Formula; Space group; Case; Method; Theoretical minimum direct energy gap [eV]; observed
rock-salt PbSe; Fm-3m; (110) surface, 4.4 Å film; DFT-HSE06; 2.385; bulk PbSe (rocksalt, Fm-3m): smallest direct gap 0.29 eV (300 K, direct)